Calculated properties

Boltzmann equation in the hybrid HSE06 run on molybdenum(III) fluoride (MoF3) [R32, #155], temperature: 300 finished: mean frequency-normalised phonon linewidth at 300 K from HSE06 Boltzmann transport = 2.00 %, κ_C/(κ_P + κ_C) at 300 K (phonon BTE, HSE06) = 4.00 %
Boltzmann equation in the hybrid HSE06 run on NiPd4O5 [P42/m], temperature: 300 finished: mean frequency-normalised phonon linewidth at 300 K from HSE06 Boltzmann transport = 0.42 %, κ_C/(κ_P + κ_C) at 300 K (phonon BTE, HSE06) = 0.51 %
Boltzmann equation in the hybrid HSE06 run on BaBiCuSe3 [Pnma, #62], temperature: 300 finished: mean frequency-normalised phonon linewidth at 300 K from HSE06 Boltzmann transport = 9.43 %
Boltzmann equation in the hybrid HSE06+D3 run on Nb2SiTe4 [P-1], temperature: 300 (remark: relaxed again to a volume 10% smaller than its try's) finished: mean frequency-normalised phonon linewidth at 300 K from HSE06 Boltzmann transport = 0.69 %, κ_C/(κ_P + κ_C) at 300 K (phonon BTE, HSE06) = 0.68 %
Boltzmann equation in the hybrid HSE06 run on Cs2Ga2O(AsO4)2 [P-1, #2], temperature: 300 finished: mean frequency-normalised phonon linewidth at 300 K from HSE06 Boltzmann transport = 20.62 %
Boltzmann equation in the hybrid HSE06 run on AlMoO3 [R3c], temperature: 300 finished: mean frequency-normalised phonon linewidth at 300 K from HSE06 Boltzmann transport = 1.55 %, κ_C/(κ_P + κ_C) at 300 K (phonon BTE, HSE06) = 3.14 %
Boltzmann equation in the hybrid HSE06 run on W4SiO12 [C2/c, #15], temperature: 300 finished: mean frequency-normalised phonon linewidth at 300 K from HSE06 Boltzmann transport = 2.46 %, κ_C/(κ_P + κ_C) at 300 K (phonon BTE, HSE06) = 17.44 %
Boltzmann equation in the hybrid HSE06 run on CsCuO [Cmcm, #63], temperature: 300 finished: mean frequency-normalised phonon linewidth at 300 K from HSE06 Boltzmann transport = 9.65 %
Boltzmann equation in the hybrid HSE06 run on CuMg5O6 [C2, #5], temperature: 300 finished: mean frequency-normalised phonon linewidth at 300 K from HSE06 Boltzmann transport = 0.92 %, κ_C/(κ_P + κ_C) at 300 K (phonon BTE, HSE06) = 11.37 %
Boltzmann equation in the hybrid HSE06 run on CrTaO4 [P2/m], temperature: 300 finished: mean frequency-normalised phonon linewidth at 300 K from HSE06 Boltzmann transport = 1.70 %, κ_C/(κ_P + κ_C) at 300 K (phonon BTE, HSE06) = 3.00 %
Boltzmann equation in the hybrid HSE06 run on CsB6As5 [C2/m, #12], temperature: 300 finished: mean frequency-normalised phonon linewidth at 300 K from HSE06 Boltzmann transport = 0.90 %, κ_C/(κ_P + κ_C) at 300 K (phonon BTE, HSE06) = 3.00 %
Boltzmann equation in the hybrid HSE06 run on Rb2I4O11 [P1], temperature: 300 finished: mean frequency-normalised phonon linewidth at 300 K from HSE06 Boltzmann transport = 8.65 %
Boltzmann equation in the hybrid HSE06 run on nickel dinitrate (Ni(NO3)2) [P2_1/c, #14], temperature: 300 finished: mean frequency-normalised phonon linewidth at 300 K from HSE06 Boltzmann transport = 4.09 %, κ_C/(κ_P + κ_C) at 300 K (phonon BTE, HSE06) = 15.81 %
Boltzmann equation in the hybrid HSE06 run on Cs4Cu2BiP [Amm2, #38], temperature: 300 finished: mean frequency-normalised phonon linewidth at 300 K from HSE06 Boltzmann transport = 6.40 %
Boltzmann equation in the hybrid HSE06 run on 2H delafossite copper(I) chromite, temperature: 300 finished: mean frequency-normalised phonon linewidth at 300 K from HSE06 Boltzmann transport = 0.58 %, κ_C/(κ_P + κ_C) at 300 K (phonon BTE, HSE06) = 0.18 %
Boltzmann equation in the hybrid HSE06 run on NdCu3Al4O12 [Im-3, #204], temperature: 300 finished: mean frequency-normalised phonon linewidth at 300 K from HSE06 Boltzmann transport = 0.66 %